Calculated properties

adsorbate-free Cu (100) facet, surface Cu atom (bonded to 8 Cu, and to Cl of the adsorbate; level with the adsorbate-free surface's top heavy atom; one of 8 alike) beside reacted Cl2 (split into 2 × Cl (on Cu)), coverage 0.99 per nm² by r2SCAN ΔSCF on r2SCAN+rVV10 geometries (remark: other products may be lower) → Cu 2p3/2 core-level binding energy (CLBE, Fermi-level reference, aligned to one measured peak) 932.54 eV, Cu 2p3/2 relative binding energy (substrate line set to zero) -0.26 eV, initial-state Cu 2p3/2 chemical shift referenced to the substrate signal -0.58 eV, final-state component of the Cu 2p3/2 CLS (referenced to the substrate line) 0.32 eV
monoclinic gallium sesquioxide, complex formed by carbon replacing oxygen and a vacancy on the oxygen sublattice, on the O site with 4 Ga neighbours at a mean 2.01 Å and the O site with 3 Ga neighbours at a mean 1.87 Å, net spin 0 μB at charge +2 and 1 μB at charge +1, in a metastable form at charge +1 by HSE06 hybrid DFT (remark: one charge is never the lowest (negative U); one vibration describes it poorly; the host also self-traps holes; from an extrapolated curve; such barriers missed their lab check, and real ones can be far lower) → nonradiative hole capture barrier in the Marcus approximation, charge state +1 before capture 0.27 eV
diamond cubic elemental silicon (#227), substitutional magnesium dopant, charge -2 by PBEsol (partly with r2SCAN force constants) + T-matrix (remark: not checked against measurements) → f_res,min from the phonon scattering phase shifts, sharp or broad resonance 2.4 THz
V_N defect in the interface region of a-Al2O3 on a-Si3N4, 1.8 Å into the amorphous Si3N4 from interface 2, at a site bonded to 3 Si by HSE06 hybrid DFT (remark: one site in one model; the glass itself may hold the carrier; this method missed its lab check) → trap energy ET − EV for the +3/+1 transition, with respect to the a-Si3N4 valence band 0.90 eV, CTL (+3/+1) depth below the a-Si3N4 CBM 3.54 eV, trap energy ET − EV for the +3/+1 transition, with respect to the a-Al2O3 valence band 3.04 eV, CTL (+3/+1) depth below the a-Al2O3 CBM 2.40 eV
the reaction AlClF2* → AlClF* + F* on Al/Ru-terminated RuAl(110) by harmonic transition-state theory on r2SCAN+rVV10//rev-vdW-DF2 (remark: the same calculation in rev-vdW-DF2 missed its lab check on barriers; the slab's lower magnetic state isn't used) → 200 °C forward rate constant, log10(k/s⁻¹) 7.2, 300 °C forward rate constant, log10(k/s⁻¹) 8.5, 400 °C forward rate constant, log10(k/s⁻¹) 9.4, 300 °C reverse rate constant per site at unit coverages, log10(k/s⁻¹) 13.1, log10 of the fraction of gas-phase collisions with the surface that lead to reaction at 300 °C 0.0
one Fe atom on suspended single-layer 1T-SnS2 with a closest-spaced pair of V_S, one per face by r2SCAN+rVV10 (remark: not checked against measurements; assumes that the spin changes freely; a lower state that displaces an atom of the sheet isn't counted) → Eb for penetration through the sheet, from the most stable site 1.58 eV
monoclinic hafnium(IV) oxide (#14), niobium replacing hafnium, charge 0, spin 1/2, about C1 symmetry, nucleus: Nb with 7 O at 2.00 to 2.26 Å, part of the defect and with the most spin by DD-PBE0 on HSE06 geometries (remark: transition-metal guests' couplings missed their lab check; the orbital term is left out, and may be large) → anisotropic hyperfine constant b of ⁹³Nb (A∥ = a + 2b) 111 MHz
the gas-phase dissociation SbCl3(OMe2) → SbCl2(OMe2) + Cl by PBE0-D3(BJ)//ωB97X-D3(BJ) (remark: not checked against measurements) → bond dissociation energy at 0 K 3.41 eV
gas-phase protolysis Cu(P(CH3)3)Cp + HI → Cu(P(CH3)3)I + CpH by transition-state theory with Eckart tunneling on ωB97M-V//ωB97X-D3(BJ) (remark: this method missed its lab check on rates) → high-pressure-limit log₁₀(reaction efficiency per collision) at 100 °C -6.3, high-pressure-limit log₁₀(reaction efficiency per collision) at 200 °C -6.0, high-pressure-limit log₁₀(reaction efficiency per collision) at 300 °C -5.7, high-pressure-limit log₁₀(reaction efficiency per collision) at 400 °C -5.5
heavily vanadium-doped ZnO (P63mc, 6.25% of the zinc replaced, 2.6×10²¹ dopant atoms/cm³), periodic array of neutral dopants, at the undoped r2SCAN lattice, no spin-orbit coupling by LAK on r2SCAN geometries (remark: not checked against measurements) → spectral weight retained by the unfolded band at EF 81 %, V contribution to the band at the Fermi level 15 %, pre-doping band weight on the replaced atom at EF 2.7 %
diamond-cubic germanium (#227), complex formed by a substitutional silicon dopant and the vacancy, net spin 0 μB at charge 0 and 1 μB at charge -1, in a metastable form at charge -1 by DD-r2SCAN (remark: the spin is unsure; the pair isn't bound at some charges; depends on the cell's size; the carrier changes its orbital on the way; from an extrapolated curve; such barriers missed their lab check, and real ones can be far lower) → electron capture barrier Eb (classical, CCD, initial charge state q = 0) 1.71 eV, ΔEb for hole capture, q = -1 (classical, from potential energy curves along the configuration coordinate) 0.38 eV
corundum (aluminum(III) oxide), complex formed by carbon replacing oxygen and germanium replacing aluminum, charge +1, C1 symmetry, atom: the defect's C, with 1 Ge and 3 Al as neighbours by r2SCAN meta-GGA → Einstein frequency along the stiffest axis (all other atoms fixed) 869 cm⁻¹, Einstein-oscillator wavenumber ν̃_E for one atom vibrating along its second-stiffest axis in an otherwise rigid lattice 577 cm⁻¹, lowest vibrational wavenumber from the single-atom partial Hessian (all other atoms frozen) 414 cm⁻¹
wurtzite cadmium monosulfide, lithium in an interstitial position by DD-RSH-CAM → Li–S nearest-neighbour bond length for charge +1 2.45 Å
elemental ruthenium (#194), Mn impurity on the (0001) surface, unreconstructed, with the B step (close-packed, with a triangular microfacet), on the vicinal (01-19) surface with terraces 10.5 Å wide on average, between A and B steps in turn, one Mn per 8.1 Å of step, with Mn in place of a top-layer Ru atom in the terrace's middle by DFT (PBEsol) → μ(Mn) 3.1 μ_B
cubic lanthanum sesquioxide (#206), platinum replacing lanthanum, on the 24d site with 6 O neighbours at a mean 2.45 Å by r2SCAN with HSE06 band edges → lowest charge state that is stable -3 e
wurtzite aluminium nitride (#186), complex formed by hafnium replacing aluminum and zirconium replacing aluminum, charge 0, spin 1, about Cs symmetry, nucleus: Al with 4 N at 1.85 to 1.89 Å, 3.23 Å from the atom with the most spin, mean of 2 alike by r2SCAN on HSE06 geometries (remark: the ground state is unsure; the isotropic part lacks core polarization) → isotropic hyperfine parameter a for ²⁷Al 12.3 MHz, axial part b of the aluminum-27 hyperfine interaction (A∥ = A_iso + 2b) 0.82 MHz
HfCp(NMe2)3 adsorbed on bare β-Si3N4(0001), coverage 0.67 per nm², intact by rev-vdW-DF2//r2SCAN+rVV10 (remark: not checked against measurements; partly dissociated, with a bond stretched by over 18%; the surface is metastable, as it has a lower form; at best metastable, as a reacted form is lower in r2SCAN+rVV10) → adsorption energy E_ads (negative = exothermic) -5.31 eV
decomposition of BH3* to BH2* + H* over Mo(110) in the presence of coadsorbed cyclopentadienyl (Cp) at 2.3 nm⁻², 1.75 nm² cell by optB88-vdW//rev-vdW-DF2 (remark: the same calculation in rev-vdW-DF2 missed its lab check on clean surfaces' barriers; the barrier may be too high, as the path starts above the reactants' lowest state; the clean surface's cell may differ in width) → difference in gas-referenced transition-state energy between the covered and clean surfaces (covered − clean) -0.09 eV
3C-SiC (F-43m), Re on Si's site, charge +1, 2 unpaired electrons, no free-carrier scattering, 1e20 defects/cm³, 300 K, relaxation-time approximation by r2SCAN + T-matrix and Boltzmann transport (remark: this method missed its lab check on dopants that give free carriers; the defect's scattering is probably a little low; leaves out scattering by the defect's spin or reorientation) → 50% accumulation frequency of the lattice thermal conductivity 6.0 THz, Λph at 50% cumulative κph 120 nm
a-Al2O3/ML-MoS2, added S atom (bonded to 3 Al at 2.23 to 2.38 Å; 1.0 Å into the amorphous Al2O3 from the interface) at S on O's site (charge 0; 1.0 Å into the amorphous Al2O3 from the interface) in a stack by PBEsol ΔSCF on HSE06+D3(BJ) geometries (remark: atoms' shifts narrowly missed their lab check; one small model of the interface; includes this model's interface dipole) → S 2p core-level binding-energy shift relative to the mean line inside the defect-free monolayer MoS2 -1.70 eV, initial-state part of the S 2p shift (relative to the mean line inside the monolayer MoS2 without the defect) -2.55 eV, final-state (screening) part of the S 2p shift (relative to the mean line inside the monolayer MoS2 without the defect) 0.85 eV
W(110)-(2×1)-O (0.5 ML, threefold hollow sites) after adsorption of 10.6 F atoms/nm², 1.13 nm² cell by r2SCAN+rVV10 (remark: a rebuilt layer, which a real surface needn't reach) → mean Bader charge before the modification, lifted surface W bonded to 5 F of the added atoms 0.38 e, Bader charge after modification (mean), lifted surface W bonded to 5 added F 3.41 e, initial mean length of the W–O back bonds that survive modification, for surface W that ends up lifted and bonded to 5 added F 2.038 Å, mean bond length after surface treatment for the retained back bonds to oxygen of a lifted surface tungsten atom binding 5 added F 1.914 Å
baddeleyite (zirconium(IV) oxide), complex formed by magnesium replacing zirconium and hydrogen in an interstitial position, charge 0, spin 1/2, about C1 symmetry, nucleus: O with 3 Zr at 2.08 to 2.17 Å and 1 O at 2.35 Å, 2.35 Å from the atom with the most spin by DD-PBE0 on HSE06 geometries (remark: this charge is never the stable one) → ¹⁷O A_iso -38.0 MHz, anisotropic ¹⁷O hyperfine coupling constant b (A∥ = a + 2b) -38.2 MHz, CQ(¹⁷O) -3.42 MHz, spin-up minus spin-down electron count in the atom's Voronoi cell 0.233 electrons
the aqueous cleavage of the Si-O bond of SiF3-OSi(OH)3 (a cluster model of SiO2) by acetic acid, 3 further explicit waters, etchant at 1 mol/L, associative path by r2SCAN-D4/SMD//B3LYP-D4 (remark: this method missed its lab check) → ΔG of the reactant complex vs. separated reactants (25 °C) 7.6 kJ mol⁻¹, Gibbs energy of activation Δ‡G for TS1 measured from the isolated reactants (formation of the Si-O bond, 25 °C) 13.6 kJ mol⁻¹, free-energy difference at 25 °C (first intermediate, an adduct, minus separated reactants) 10.3 kJ mol⁻¹, Gibbs free energy change ΔG on going from the separated reactants to the second TS (Si–O bond formation) at 25 °C 38.7 kJ mol⁻¹, G(INT2, adduct) − G(separated reactants) at 25 °C 15.5 kJ mol⁻¹, Gibbs free energy of TS3 (Si-O bond cleavage and H transfer) relative to the separated reactants at 25 °C 41.7 kJ mol⁻¹
Al(CH3)Cl(a) → AlCl(a) + CH3(a) on the rhodium (100) surface by RPBE//rev-vdW-DF2 (remark: this method puts whole depositions too far uphill) → reaction energy with each species adsorbed separately -0.41 eV